crystal, space group, theory, remark, result
GaLaOSe2, "Pbcm, #57", DFT (LDA), -, hole mass (harmonic mean over directions) 0.413 m_e
BaCdTe2, "I-4m2, #119", WC, -, hole mass (harmonic mean over directions) 0.220 m_e
KIrTe2, P-3m1, TM, doubtful, hole mass (harmonic mean over directions) 1.246 m_e
HfTa2WO10, P4mm, PBEsol+U, doubtful, hole mass (harmonic mean over directions) 0.602 m_e
Cl6HgMgZn, "Cm, #8", LMBJ, doubtful, hole mass (harmonic mean over directions) 1.524 m_e
CaLi2Te4Th, "P2/m, #10", DFT (PBEsol), -, hole mass (harmonic mean over directions) 0.666 m_e; shear modulus (Hill average) 17.74 GPa; Young's modulus (Hill average) 45.14 GPa; Poisson's ratio (Hill average) 0.272; longitudinal speed of sound in a polycrystal 3.147 km/s
YCuSnSeS2, Cc, DFT (r2SCAN), -, hole mass (harmonic mean over directions) 0.831 m_e; shear modulus (Hill average) 24.72 GPa; Young's modulus (Hill average) 62.32 GPa; highest zone-centre vibration of the computed cell 293.6 cm⁻¹; energy of mixing from YCuSnS3 and YCuSnSe3 in the Ama2 structure -0.813 meV/atom; Poisson's ratio (Hill average) 0.260
BaMoO4, Cmcm, DFT (r2SCAN), doubtful, hole mass (harmonic mean over directions) 5.845 m_e
Mg2S2Se3TeZn4, "C2, #5", MGGAC, -, hole mass (harmonic mean over directions) 0.490 m_e
BaBi4Cs4Sr3, "I-42m, #121", DFT (r2SCAN), -, hole mass (harmonic mean over directions) 1.093 m_e; highest zone-centre vibration of the computed cell 133.4 cm⁻¹; energy of mixing from CsSrBi and CsBaBi in the P4/nmm structure 3.698 meV/atom
CsKSb2O4, C2, WC, doubtful, hole mass (harmonic mean over directions) 3.572 m_e
K2Li2SSe, "P4mm, #99", BLYP, doubtful, hole mass (harmonic mean over directions) 1.191 m_e
Ge2O6Sn, "P-31m, #162", DFT (PBEsol), doubtful, hole mass (harmonic mean over directions) 2.380 m_e
La2O6SnSr, "R3, #146", r2SCAN+D3(BJ), -, hole mass (harmonic mean over directions) 1.637 m_e
Pb2SSeSn2Te2, "P2/m, #10", GAM, doubtful, hole mass (harmonic mean over directions) 0.095 m_e
Y2C3N6, C2/m, DFT (LDA), doubtful, hole mass (harmonic mean over directions) 1.407 m_e
WMoSe2S2, P1, r2SCAN+D3(BJ), -, hole mass (harmonic mean over directions) 0.805 m_e; highest zone-centre vibration of the computed cell 432.3 cm⁻¹; energy of mixing from WMoSe4 and WMoS4 in the Cm structure -1.165 meV/atom
ZnHfN2, R-3m, revTPSS, -, hole mass (harmonic mean over directions) 0.580 m_e
LiO6Sc2Ta, "R3, #146", WC, -, hole mass (harmonic mean over directions) 2.801 m_e; shear modulus (Hill average) 63.56 GPa; Young's modulus (Hill average) 162.2 GPa; elastic constant C11 243.0 GPa; elastic constant C12 110.8 GPa
BrCa2P, "R-3m, #166", GLLB-SC, -, hole mass (harmonic mean over directions) 0.827 m_e
AgAl2CuS4, "I-4, #82", DFT (r2SCAN), -, hole mass (harmonic mean over directions) 1.103 m_e
CaLiP, "P-62m, #189", optB88-vdW, -, hole mass (harmonic mean over directions) 0.337 m_e
Ag2CaTe2, "P-3m1, #164", WC, -, hole mass (harmonic mean over directions) 0.223 m_e; elastic constant C11 70.85 GPa; elastic constant C12 52.90 GPa; elastic constant C13 41.08 GPa; elastic constant C33 75.68 GPa
As4CdMgSi2, "I-4, #82", DFT (r2SCAN), -, hole mass (harmonic mean over directions) 0.247 m_e